According to phonons alone in r2SCAN, at 300 K, TaGeSi in P3212 has a mean free path of electrons at 300 K in r2SCAN of 5.3 nm. According to phonons alone in r2SCAN, at 300 K, Er3Cu2Ga3 in Cmcm has a mean free path of electrons at 300 K in r2SCAN of 4.6 nm. At the phonons alone in r2SCAN, at 300 K level, Ni3RhAl4 in P4/mmm shows a mean free path of electrons at 300 K in r2SCAN of 19.7 nm. At the phonons alone in r2SCAN, at 300 K level, Hf4InC2 in Cmcm shows a mean free path of electrons at 300 K in r2SCAN of 5.4 nm. At the phonons alone in r2SCAN, at 300 K level, Zr6CoAs2 in P-62m shows a mean free path of electrons at 300 K in r2SCAN of 2.9 nm. At the phonons alone in r2SCAN, at 300 K level, Tb3ReB7 in Cmcm shows a mean free path of electrons at 300 K in r2SCAN of 3.8 nm. According to phonons alone in r2SCAN, at 300 K, Ca2Pd4In3 in Cmce has a mean free path of electrons at 300 K in r2SCAN of 8.1 nm. According to phonons alone in r2SCAN, at 300 K, rock-salt SnAs has a mean free path of electrons at 300 K in r2SCAN of 10.4 nm. At the phonons alone in r2SCAN, at 300 K level, Mg2Ni2Sn in Immm shows a mean free path of electrons at 300 K in r2SCAN of 11.7 nm. According to phonons alone in r2SCAN, at 300 K, ZrAgZn in P63/mmc has a mean free path of electrons at 300 K in r2SCAN of 4.5 nm. According to phonons alone in r2SCAN, at 300 K, Na2Pd2Sb in C2/c has a mean free path of electrons at 300 K in r2SCAN of 14.4 nm. According to phonons alone in r2SCAN, at 300 K, Li3Al2 in R-3m has a mean free path of electrons at 300 K in r2SCAN of 16.6 nm.